First-principles data

Crystal & Method & Remark & Valence offset (film less substrate) [eV] & Conduction offset (film less substrate) [eV] \\
\hline
trigonal La$_2$O$_3$(0001) on a BaSiF$_6$(11$\bar{2}$0) substrate & r²SCAN+rVV10 with HSE06 band edges & - & 4.08 & -0.96 \\
Pmc21 AlGaN2(100) [wurtzite (11-20)] on P-3m1 Sm2O2S(01-11) & r²SCAN+rVV10 with HSE06 band edges & 4f levels left out & -0.18 & 0.28 \\
Ca$_3$V$_2$O$_8$(100) on a tetragonal HfO$_2$(001) substrate & r²SCAN+rVV10 with HSE06 band edges & - & 0.25 & -1.05 \\
MgNb$_2$O$_6$(100) on a Ta$_2$O$_5$(100) substrate & r²SCAN+rVV10 with HSE06 band edges & - & 0.56 & 1.05 \\